Calculated properties

amorphous SiO2 with 4.1 OH per nm², reaction O-[C5H13O2Si]* + Ru(EtCp)2 → O-Ru(EtCp)* + [C5H13O2Si]EtCp (Ru(EtCp)2 = bis(ethylcyclopentadienyl)ruthenium) at a full inhibitor layer of trimethoxy(propyl)silane (bound by Si(nPr)(OMe)3 + H* → SiC5H13O2* + CH4O; 2.8 per nm²), 1.45 nm² cell, gas at 10 Pa
functional: transition-state theory on r²SCAN+rVV10
remark: not checked against measurements; from a constrained structure, not a true saddle; one patch of a glass that a learned potential made; the slab has a lower form; with estimated vibrations
Arrhenius activation energy referenced to the adsorbed state at 250 °C: 5.75 eV
log₁₀ of the Arrhenius prefactor for the surface reaction starting from the adsorbed state, in s⁻¹, at 250 °C: 11.1
log k (base 10, k in s⁻¹) for the surface reaction from the adsorbed state at 250 °C: -44.3
log10 of the reactive sticking coefficient at 250 °C: -57.2